Calculations on CeTi2O6 in C2/c with r2SCAN with spin–orbit coupling yield a Seebeck coefficient α (undoped, direction of maximum σ, T = 900 K) of 1023 uV/K, an undoped Seebeck coefficient along the second-best conducting direction at 900 K of 1013 uV/K and an undoped Seebeck coefficient along the third-best conducting direction at 900 K of 1024 uV/K.
With HSE06, we obtain for terbium disulfide in P21/c, No. 14 a Seebeck coefficient S of the undoped material at 600 K of 74 uV/K and a Seebeck coefficient S of the undoped material at 900 K of 69 uV/K.
With r2SCAN with spin–orbit coupling, we obtain for HfCuSiAs in P4/nmm, No. 129 (remark: The undoped crystal's own electrons and holes change the coefficient by 10 μV/K or more up to 10²¹ per cm³ at 300 K, up to 10²¹ at 600 K and up to 10²¹ at 900 K, and the second set's often at heavier doping and lower temperature too. Those values, of which some even have their sign reversed, hang on the overlap, and on giving electrons and holes the same relaxation time. r2SCAN can close a real gap) a Seebeck coefficient S of the undoped material at room temperature of -6 uV/K, a Seebeck coefficient S of the undoped material at 600 K of -14 uV/K and a Seebeck coefficient S of the undoped material at 900 K of -18 uV/K.
With HSE06 with spin–orbit coupling, we obtain for TlC3H2Se in P-1, No. 2 a Seebeck coefficient S of the undoped material at 900 K of -112 uV/K.
Calculations on HgCdTe2 in Cm with HSE06 with spin–orbit coupling yield an undoped Seebeck coefficient along the third-best conducting direction at room temperature of -614 uV/K, an undoped Seebeck coefficient along the third-best conducting direction at 600 K of -311 uV/K and an undoped Seebeck coefficient along the third-best conducting direction at 900 K of -208 uV/K.
With r2SCAN with spin–orbit coupling, we obtain for Cs2SiP2 in Ibam, No. 72 an undoped thermopower at 900 K with ∇T along a of -592 uV/K, an intrinsic Seebeck coefficient along the b axis at 900 K of -373 uV/K and an intrinsic Scc(900 K) of 29 uV/K.
Calculations on OsSbTe in P21/c, No. 14 with r2SCAN with spin–orbit coupling (remark: The undoped crystal's own electrons and holes change the coefficient by 10 μV/K or more up to 10¹⁹ per cm³ at 900 K, and the second set's often at heavier doping and lower temperature too. Those values hang on the gap, and on giving electrons and holes the same relaxation time. r2SCAN usually makes a gap too narrow. HSE06 gives these bands a gap of 1.34 eV) yield a Seebeck coefficient α (undoped, direction of maximum σ, T = 600 K) of -8 uV/K, a Seebeck coefficient α (undoped, direction of maximum σ, T = 900 K) of -50 uV/K, an undoped Seebeck coefficient along the second-best conducting direction at 600 K of 231 uV/K, an undoped Seebeck coefficient along the second-best conducting direction at 900 K of 176 uV/K, an undoped Seebeck coefficient along the third-best conducting direction at 600 K of 3 uV/K and an undoped Seebeck coefficient along the third-best conducting direction at 900 K of 42 uV/K.
With r2SCAN with spin–orbit coupling, we obtain for Cu2HgSiTe2Se2 in C2, No. 5 (remark: The undoped crystal's own electrons and holes change the coefficient by 10 μV/K or more up to 10¹⁹ per cm³ at 600 K and up to 10²⁰ at 900 K, and the second set's often at heavier doping and lower temperature too. Those values, of which some even have their sign reversed, hang on the gap, and on giving electrons and holes the same relaxation time. r2SCAN usually makes a gap too narrow. HSE06 gives these bands a gap of 0.76 eV) a Seebeck coefficient S of the undoped material at room temperature of -197 uV/K, a Seebeck coefficient S of the undoped material at 600 K of -150 uV/K and a Seebeck coefficient S of the undoped material at 900 K of -133 uV/K.